Computed values

[r2SCAN] Yb2ZnSe4 (Fd-3m): free path beyond which half of the heat is carried at 300 K by the Boltzmann equation in r2SCAN = 92.2 nm, share of the heat-carrying phonons' scattering that is by four-phonon collisions at 300 K by the Boltzmann equation in r2SCAN = 10.3 %
[HSE06] Mg3NiO4 (#166) (remark: the magnetic order is undecided): net moment = 0.25 μB per atom
[PBEsol] Ca2PdGa7 (P-4m2): density = 5.91 g/cm³, energy above competing phases = 32 meV/atom, states at Fermi level = 0.31 per eV per atom
[r²SCAN+rVV10] ordered SrSe0.75S0.25 (#221): density = 4.34 g/cm³, energy above competing phases = 10 meV/atom, cohesive energy = 4.77 eV/atom
[G₀W₀@r²SCAN] TaRh4Ga3 (#139), start: r²SCAN: lifetime of electrons at 2 eV by G0W0 = 6.3 fs, inelastic mean free path of electrons at 2 eV by G0W0 = 2.2 nm, lifetime of holes at 2 eV by G0W0 = 6.5 fs, inelastic mean free path of holes at 2 eV by G0W0 = 1.7 nm, inelastic mean free path of electrons at 5 eV by G0W0 = 1.5 nm
[Boltzmann equation in r²SCAN] ZnRuO4 (P2/c) (remark: without scattering by spins): ratio of the best direction's lattice thermal conductivity to the worst's at 300 K by the Boltzmann equation in r2SCAN = 2.14, lattice thermal conductivity in its worst direction at 300 K by the Boltzmann equation in r2SCAN = 3.52 W/(m K), mean lattice thermal conductivity at 300 K by the Boltzmann equation in r2SCAN = 5.11 W/(m K), mean lattice thermal conductivity in r2SCAN at 300 K in grains of 50 nm = 3.5 W/(m K)
[phonons alone in r²SCAN, at 300 K] La2Pd15Ag2 (R-3m): mean free path of electrons at 300 K = 3.7 nm, phonon-limited resistivity at 300 K = 58.73 μΩ cm
[r2SCAN] Ca3Al2O6 (R3), (3-2-12) surface: surface energy = 1.34 J/m²